Task: estimate the LDA result for ZnO (wurtzite), Cd content 8.33% of cation sites ((0001) growth plane, -3% biaxial strain, disorder represented by a single quasi-random Zn$_{44}$Cd$_{4}$O$_{48}$ supercell) (remark: not checked against measurements; the gap is narrow, which makes responses unsure).
Answer: κ$_{⊥}$ (static, perpendicular to c, fixed strain) 9.67 and static relative permittivity ε$_{r}$ along c at constant strain 10.08